{"compound": "monoclinic ZrO2", "space_group": "P21/c", "system": "C on O's site, on the O site with 3 Zr neighbours at a mean 2.09 Å, net spin 1 μB at charge +5 and 0 μB at charge +4, in a metastable form at charge +4", "method": "DFT-HSE06", "remark": "it has rearranged away from the named sites; one charge is never the lowest (negative U); such values missed their lab check", "Franck–Condon relaxation energy in charge state +5 after a vertical transition from charge state +4 [eV]": 1.69, "S_HR in charge state +5, from the geometry of charge state +4": 46, "effective vibrational quantum ħΩ at charge +5 along the generalized coordinate Q between charge states +5 and +4 [meV]": 33, "Franck–Condon relaxation energy in charge state +4 after a vertical transition from charge state +5 [eV]": 1.66, "S_HR in charge state +4, from the geometry of charge state +5": 34, "effective vibrational quantum ħΩ at charge +4 along the generalized coordinate Q between charge states +5 and +4 [meV]": 45}
{"compound": "surface-fluorinated wurtzite ZnO(10-10), θ(F) = 11.9 nm⁻²", "system": "ligand transfer F* + SiH4 → H* + SiH3F, which hands H to a top Zn atom (originally bonded to 4 F and 1 O), lateral cell area of 1.34 nm²", "method": "ωB97M-V//r²SCAN+rVV10", "remark": "r2SCAN+rVV10 missed its lab check on barriers; the surface is metastable, as it has a lower form", "E(TS) − E(adsorbed state) [eV]": 0.72, "E_TS − E_separated reactants [eV]": 0.40, "reverse activation barrier relative to the adsorbed products [eV]": 0.88, "overall activation energy with desorption included, taken as the largest climb from any state to a later one [eV]": 0.72}
{"compound": "Hf0.5Zr0.5O2:Sn (Pca2₁, Sn on 6.25% of cation sites)", "system": "(111) film, +2% biaxial strain, Hf15Zr15Sn2O64 SQS cell, homogeneous polarization switching via the tetragonal phase", "method": "HSE06 on r²SCAN+rVV10 geometries", "calculated band-gap energy (at the transition state) [eV]": 5.5}
{"compound": "α-quartz SiO2", "space_group": "P3_221, trigonal", "system": "complex of a sulfur-on-oxygen substitution and a magnesium-on-silicon substitution, charge +2, C1 symmetry, atom: the defect's S, with 2 O and 1 Si as neighbours", "method": "DFT-r2SCAN", "Einstein frequency along the stiffest axis (all other atoms fixed) [cm⁻¹]": 548, "Einstein wavenumber along the intermediate principal axis (all other atoms fixed) [cm⁻¹]": 508, "single-atom vibrational frequency in the softest direction with all other atoms frozen [cm⁻¹]": 338}